{"formula": "MoSeTe", "sg": "P-3m1", "case": "sheet, 1 layer", "xc": "rev-vdW-DF2", "remark": "doubtful", "electron affinity [eV]": 3.66}
{"formula": "SnSi3", "sg": "Pmma", "case": "(100) surface, 7.9 Å film, hydrogen-capped", "xc": "DFT (r2SCAN)", "electron affinity [eV]": 3.65}
{"formula": "ordered Sc₀.₇₅Al₀.₂₅N", "sg": "R3̄m, no. 166", "case": "(112̄0)-oriented surface, slab thickness = 7.8 Å", "xc": "HSEsol", "remark": "doubtful: the step to a band edge, which was taken from another method's bands, may not hold here", "electron affinity [eV]": 2.73}
{"formula": "LaSi₂NbO₈", "sg": "I4̄m2, no. 119", "case": "(100)-oriented surface, slab thickness = 3.4 Å", "xc": "DFT (PBEsol)", "electron affinity [eV]": 5.37}
{"formula": "K₄BePAs", "sg": "R3m, no. 160", "case": "(112̄0)-oriented surface, slab thickness = 14.2 Å", "xc": "DFT (LDA)", "electron affinity [eV]": 2.09}
{"formula": "Ga2AlPAs2", "sg": "P3m1", "case": "(11-20) surface, 4.0 Å film", "xc": "HSE06@PBE", "electron affinity [eV]": 3.38}
{"formula": "ordered In₀.₅Ga₀.₅S", "sg": "R3m, no. 160", "case": "sheet, 2-layer-thick film", "xc": "HSE06@PBE", "remark": "doubtful", "electron affinity [eV]": 4.04}
{"formula": "Si₃Ge₂Sn", "sg": "P3m1, no. 156", "case": "(112̄0)-oriented surface, 6.0 Å slab, dangling bonds saturated with H", "xc": "HSE03", "electron affinity [eV]": 3.10}